First-principles data

formula, symmetry, system, method, remark, surface energy [J/m2]
cubic Fe2TiSi, Fm-3m, "(110) surface plane, thickness t = 4.0 Å", BEEF-vdW, doubtful, 2.54
PuPt, Cmcm, "(001) surface, 12.7 Å film", DFT-PBEsol, -, 1.41
trigonal AlInPSb, P3m1, "(11-20) surface plane, thickness t = 8.5 Å", vdW-DF2, doubtful: it includes the strain energy of another functional's geometry, 0.49
tetragonal ZnCoHfSc, P4mm, "(110) surface plane, thickness t = 6.7 Å", r2SCAN+rVV10, doubtful: it includes the strain energy of another functional's geometry, 1.99
monoclinic strontium tellurate, P2/c, "(010) surface plane, thickness t = 12.1 Å", DFT (r2SCAN), -, 0.48
tetragonal PdFe2Ti3, P4/mmm, "(110) surface plane, thickness t = 6.1 Å", hybrid DFT (HSE06), doubtful: it includes the strain energy of another functional's geometry, 2.55
monoclinic Ni3CaSb2, C2/m, "(100) surface plane, thickness t = 21.3 Å", DFT (LDA), doubtful: it includes the strain energy of another functional's geometry, 1.30
tetragonal ZnCdS2, I-42d, "(110) surface plane, thickness t = 6.0 Å", hybrid DFT (HSE06), -, 0.46
hexagonal Cd3SSe2, P63mc, "(10-10) surface plane, thickness t = 3.7 Å", HSEsol, doubtful: it includes the strain energy of another functional's geometry, 0.29
orthorhombic Pt3Zr2Si4, Cmce, "(110) surface plane, thickness t = 5.1 Å", DFT-PBEsol, -, 1.69
hexagonal Bi2GaZr3Hf3, P-62m, "(10-10) surface plane, thickness t = 6.6 Å", DFT (r2SCAN), -, 1.46
WTiO4, P21, "(001) surface, 15.2 Å film", HISS+SOC, doubtful: it includes the strain energy of another functional's geometry, 1.33
VNbO4, P2/c, "(001) surface, 10.0 Å film", DFT-PBEsol, -, 1.24
hexagonal strontia, P63/mmc, "(10-11) surface plane, thickness t = 14.9 Å", DFT-PBEsol, -, 0.99
Sr2As, I4/mmm, "(100) surface, 7.1 Å film", r2SCAN+D4, -, 0.56
Ru2CoCu, P-6m2, "(11-20) surface, 5.2 Å film", hybrid DFT (HSE06), doubtful: it includes the strain energy of another functional's geometry, 1.86
orthorhombic InSc2N3, Pmmn, "(010) surface plane, thickness t = 9.1 Å", DFT-PBEsol, -, 1.13
tetragonal manganese mononitride, I4/m, "(110) surface plane, thickness t = 15.8 Å", DFT (r2SCAN), -, 0.97
RbK5As2, P3m1, "(11-20) surface, 14.4 Å film", DFT (LDA), doubtful: it includes the strain energy of another functional's geometry, 0.30
Hf5CN4, C2/m, "(100) surface, 18.5 Å film", MACE-MPA-0 (machine-learned potential), -, 2.49
LaGa3Al, I4mm, "(100) surface, 11.2 Å film", HSEsol, doubtful: it includes the strain energy of another functional's geometry, 0.76
Na2Li2SrP2, R-3m, "(11-20) surface, 6.6 Å film", DFT-PBEsol, -, 0.75
tetragonal NbCs2SeCl5, I4mm, "(100) surface plane, thickness t = 14.6 Å", DFT-PBEsol, -, 0.09
hcp Hf, P63/mmc, "(0001) surface, 12.5 Å film", rSCAN, doubtful: it includes the strain energy of another functional's geometry, 1.90
tetragonal Rh2FeTi3, P4/mmm, "(101) surface plane, thickness t = 8.4 Å", hybrid DFT (HSE06), doubtful: it includes the strain energy of another functional's geometry, 2.62
trigonal InAgAu2Co, P3m1, "(11-20) surface plane, thickness t = 8.7 Å", hybrid DFT (HSE06), doubtful: it includes the strain energy of another functional's geometry, 0.83
monoclinic AgBa4Ge, C2/c, "(001) surface plane, thickness t = 9.2 Å", DFT-PBEsol, -, 0.47
orthorhombic AuBaGe2, Cmcm, "(001) surface plane, thickness t = 11.2 Å", PET-MAD-S 1.6 (machine-learned potential), -, 0.71
ScRh4, I4/m, "(110) surface, 8.6 Å film", hybrid DFT (HSE06), doubtful: it includes the strain energy of another functional's geometry, 2.61
tetragonal Ag5La4Sr, P4/mmm, "(110) surface plane, thickness t = 10.7 Å", HISS, doubtful: it includes the strain energy of another functional's geometry, 0.75
VMnGa, I4mm, "(110) surface, 12.6 Å film", hybrid DFT (HSE06), doubtful: it includes the strain energy of another functional's geometry, 1.75
ZrGa2Al, I-4m2, "(100) surface, 5.8 Å film", MACE-MPA-0 (machine-learned potential), -, 1.52